{"compound": "C9H8N4O2S", "space_group": "P-1, triclinic", "method": "r2SCAN+rVV10", "electron effective mass at 6° from [110] [m₀]": 3.8, "electron effective mass at 12° from [1−10] [m₀]": 6.7}
{"compound": "sodium strontium bromide (Na4SrBr6)", "space_group": "Cmcm, orthorhombic", "method": "r2SCAN+rVV10", "a-axis electron effective mass [m₀]": 0.31, "electron effective mass along c [m₀]": 0.34, "electron mass parallel to the b-axis [m₀]": 0.37}
{"compound": "Rb2Tl2Se2S", "space_group": "C2/m, monoclinic", "method": "r2SCAN+rVV10", "electron effective mass at 7° from the normal to the bc plane [m₀]": 0.17, "electron mass parallel to the b-axis [m₀]": 0.27, "electron effective mass in a direction tilted 7 degrees from the c axis [m₀]": 1.8}
{"compound": "SrAg(CO3)2", "space_group": "C2/c, monoclinic", "method": "r2SCAN", "electron effective mass at 8° from [101] [m₀]": 2.1, "electron mass parallel to the b-axis [m₀]": 5.6, "electron effective mass at 16° from [10−1] [m₀]": 7.3}
{"compound": "Pb2Al2Si2O9", "space_group": "Pbcn", "method": "r2SCAN", "electron effective mass along c [m₀]": 0.50, "electron mass parallel to the b-axis [m₀]": 0.83, "a-axis electron effective mass [m₀]": 0.99}
{"compound": "stannite Cu2CoSnS4", "method": "r2SCAN", "effective mass of electrons in the (001) plane [m₀]": 1.2, "electron effective mass along c [m₀]": 9.4}
{"compound": "C2H8AgN2O4Re", "space_group": "P-1, triclinic", "method": "r2SCAN+rVV10", "m_e* at 19° from b [m₀]": 6.5, "electron effective mass at 13° from [111] [m₀]": 9.8, "electron effective mass at 10° from [10−1] [m₀]": 14}
{"compound": "Nd2(C2O4)(HPO3)2·4H2O", "space_group": "P-1, triclinic", "method": "r2SCAN", "m_e* along [011] [m₀]": 8.1, "electron effective mass at 3° from the normal to the bc plane [m₀]": 35}
{"compound": "lanthanum silver fluoride (LaAg3F6)", "space_group": "P21/c, monoclinic", "method": "r2SCAN", "effective mass of electrons at an angle of 7° to the crystallographic a axis [m₀]": 0.52, "electron mass parallel to the b-axis [m₀]": 0.68, "effective mass of electrons at an angle of 7° to the normal of the ab plane [m₀]": 0.72}
{"compound": "bismuth tantalum oxide (Bi7Ta3O18)", "space_group": "P1, triclinic", "method": "r2SCAN", "electron effective mass at 4° from the normal to the bc plane [m₀]": 0.67, "effective mass of electrons at an angle of 9° to the normal of the ab plane [m₀]": 0.90, "electron mass parallel to the b-axis [m₀]": 1.7}
{"compound": "potassium cerium scandium selenide (K3Ce2ScSe6)", "space_group": "C2/m, monoclinic", "method": "r2SCAN+rVV10", "electron mass parallel to the b-axis [m₀]": 1.1, "electron effective mass at 15° from [101] [m₀]": 1.1, "electron effective mass at 11° from [10−1] [m₀]": 1.3}
{"compound": "Cs2Se", "space_group": "Fdd2", "method": "r2SCAN+rVV10", "electron effective mass along c [m₀]": 0.32, "electron mass parallel to the b-axis [m₀]": 0.32, "a-axis electron effective mass [m₀]": 0.34}
{"compound": "lithium tantalum sulfide (LiTaS3)", "space_group": "C2/m, monoclinic", "method": "r2SCAN", "effective mass of electrons at an angle of 6° to the crystallographic a axis [m₀]": 0.83, "electron mass parallel to the b-axis [m₀]": 0.92, "effective mass of electrons at an angle of 6° to the normal of the ab plane [m₀]": 2.1}
{"compound": "thallium holmium uranium sulfide (Tl3Ho3US8)", "space_group": "R-3m, rhombohedral", "method": "r2SCAN+rVV10", "effective mass of electrons in the (001) plane [m₀]": 7.2}
{"compound": "lanthanum silver selenide (LaAgSe2)", "space_group": "P21/c, monoclinic", "method": "r2SCAN+rVV10", "electron effective mass at 11° from [101] [m₀]": 0.25, "electron mass parallel to the b-axis [m₀]": 0.35, "electron effective mass at 14° from [10−1] [m₀]": 0.86}
{"compound": "cesium sodium calcium chloride (Cs2NaCaCl5)", "space_group": "Cmc21, orthorhombic", "method": "r2SCAN+rVV10", "a-axis electron effective mass [m₀]": 0.44, "electron effective mass along c [m₀]": 0.72, "electron mass parallel to the b-axis [m₀]": 0.96}
{"compound": "TlAg(CO3)2", "space_group": "R-3, rhombohedral", "method": "r2SCAN", "effective mass of electrons in the (001) plane [m₀]": 0.59, "electron effective mass along c [m₀]": 3.2}
{"compound": "C12H15NO4", "space_group": "P-1, triclinic", "method": "r2SCAN+rVV10", "electron effective mass in a direction tilted 3 degrees from the c axis [m₀]": 8.8, "effective mass of electrons at an angle of 5° to the crystallographic a axis [m₀]": 27}
{"compound": "CsGaThS4", "space_group": "P21/m", "method": "r2SCAN+rVV10", "electron mass parallel to the b-axis [m₀]": 0.80, "a-axis electron effective mass [m₀]": 0.99, "m_e* (⊥ ab) [m₀]": 24}
{"compound": "Ba2VSe3F2", "space_group": "Pnma", "method": "r2SCAN", "a-axis electron effective mass [m₀]": 2.9, "electron effective mass along c [m₀]": 12}
{"compound": "HgGaSeCl", "space_group": "P3m1, trigonal", "method": "r2SCAN+rVV10", "effective mass of electrons in the (001) plane [m₀]": 0.18, "electron effective mass along c [m₀]": 0.34}
{"compound": "LaOF", "space_group": "Pnma, orthorhombic", "method": "r2SCAN", "electron mass parallel to the b-axis [m₀]": 4.0, "electron effective mass along c [m₀]": 4.2, "a-axis electron effective mass [m₀]": 4.7}
{"compound": "Cu2C4N2H3SCl", "space_group": "P-1, triclinic", "method": "r2SCAN+rVV10", "electron effective mass at 3° from [1−1−1] [m₀]": 2.0, "electron effective mass at 35° from the normal to the bc plane [m₀]": 4.5, "electron effective mass at 20° from [110] [m₀]": 9.2}
{"compound": "ordered Sn0.5Ge0.5S2", "space_group": "C2/m, monoclinic", "method": "r2SCAN+rVV10", "electron mass parallel to the b-axis [m₀]": 0.38, "electron effective mass in a direction tilted 12 degrees from the c axis [m₀]": 0.45, "electron effective mass at 12° from the normal to the bc plane [m₀]": 2.2}